{"formula": "Zn2Cr2O7", "sg": "C2/c, #15", "xc": "r2SCAN+U", "mean phonon frequency [cm-1]": 360, "Debye temperature of the mean phonon frequency [K]": 691, "widest phonon gap [cm-1]": 42, "zero point energy [meV/atom]": 67.0, "isochoric specific heat at 298 K [J/(g K)]": 0.602}